Within PBEsol, monoclinic CuAlSeTe (space group No. 9) is found to have a formation energy per atom of -0.43 eV per atom.

Within r2SCAN+D3(BJ), BeHgZn2S4 (space group I-42m) is found to have a formation energy per atom of -0.89 eV per atom.

Within HSE06, orthorhombic SrTaO<sub>3</sub> (space group No. 74) is found to have a formation energy per atom of -2.91 eV per atom.

Within MS1, monoclinic BaSr<sub>3</sub>Mg<sub>2</sub>Sb<sub>4</sub> (space group No. 8) is found to have a formation energy per atom of -0.96 eV per atom.

Within PET-OMat-S (machine-learned potential), tetragonal RuAl (space group No. 141) is found to have a formation energy per atom of -0.34 eV per atom. Measurements on RuAl (Pm-3m) find a formation enthalpy of -120 kJ/mol.

Ni7Hg (space group Fm-3m) was studied in MACE-MPA-0 (machine-learned potential), where its formation energy per atom equals 0.18 eV per atom.

Within r²SCAN, triclinic Ag<sub>2</sub>HgCl<sub>3</sub>I (space group No. 1) is found to have a formation energy per atom of -0.61 eV per atom.

Within HSE06, triclinic LuMoO<sub>4</sub>Cl (space group No. 2) is found to have a formation energy per atom of -2.53 eV per atom.

Within rev-vdW-DF2, tetragonal BaAuIn<sub>2</sub>Ge (space group No. 107) (remark: doubtful: it includes the strain energy of another functional's geometry) is found to have a formation energy per atom of -0.53 eV per atom.

Within LDA, Mg3ZnO4 (space group Cmmm) is found to have a formation energy per atom of -2.76 eV per atom.

Within PBEsol, monoclinic Ca<sub>3</sub>In<sub>6</sub>BiSb<sub>2</sub> (space group No. 12) is found to have a formation energy per atom of -0.44 eV per atom.

tetragonal BaCaMg<sub>6</sub>La<sub>4</sub> (space group No. 139) was studied in MS0, where its formation energy per atom equals -0.09 eV per atom.

Within HSE06, orthorhombic Ti<sub>3</sub>HfC<sub>3</sub>N (space group No. 38) (remark: doubtful: it includes the strain energy of another functional's geometry) is found to have a formation energy per atom of -1.22 eV per atom.

tetragonal Cs<sub>4</sub>TlBr<sub>5</sub> (space group No. 79) was studied in PBEsol, where its formation energy per atom equals -1.70 eV per atom.

trigonal Ca<sub>3</sub>STe<sub>2</sub> (space group No. 164) was studied in PBEsol, where its formation energy per atom equals -1.81 eV per atom.

Within HSE06, orthorhombic TiMoPt<sub>2</sub>Al<sub>4</sub> (space group No. 47) is found to have a formation energy per atom of -0.68 eV per atom.